{"compound": "clean α-Al2O3(0001)", "system": "O atom (bonded to C, and to Al of the surface; O-C 1.17 Å, O-surface Al 2.05 Å; one of 2 alike) of intact adsorbed dicobalt hexacarbonyl tert-butylacetylene, areal coverage of 0.73 per square nanometer", "method": "r²SCAN ΔSCF on r²SCAN+rVV10 geometries", "remark": "its lab check passed, but had no case like this; a bond of the surface opens; less sure, as electrons probably drifted into a level that the hole pulls down", "O 1s binding energy (referenced to the vacuum level of the adsorbate-free surface, calibrated to one measured line) [eV]": 539.74, "ΔEB(O 1s) relative to the substrate line [eV]": 4.40, "final-state contribution to the O 1s core-level shift relative to the substrate peak [eV]": -0.29}
{"compound": "HfO2(-111) (monoclinic, hydroxylated, 2.3 terminal OH nm⁻² + 2.3 bridging OH nm⁻²)", "system": "surface O atom (bonded to 2 Hf, and to Al of the adsorbate; 0.7 Å below the adsorbate-free surface's top heavy atom) beside the adsorbed product of the step O-H* + AlMe3 → O-AlMe2* + CH4, areal coverage of 0.76 per square nanometer", "method": "HSE06 ΔSCF on r²SCAN+rVV10 geometries", "remark": "its lab check passed, but had no case like this; the product may have lower forms", "O 1s binding energy (referenced to the vacuum level of the adsorbate-free surface, calibrated to one measured line) [eV]": 535.15, "ΔEB(O 1s) relative to the substrate line [eV]": -0.04}
{"compound": "α-cristobalite SiO2(101) surface with 2.4 OSi(CH3)3 and 2.4 OH groups per nm²", "system": "O atom (in a molecule with no bond to the surface; bonded to C and Si; one of 3 alike) of intact adsorbed (3-aminopropyl)triethoxysilane, areal coverage of 0.61 per square nanometer", "method": "HSE06 ΔSCF on r²SCAN+rVV10 geometries", "remark": "its lab check passed, but had no case like this; one of several forms of this termination", "O 1s binding energy (referenced to the vacuum level of the adsorbate-free surface, calibrated to one measured line) [eV]": 536.98, "ΔEB(O 1s) relative to the substrate line [eV]": -0.25}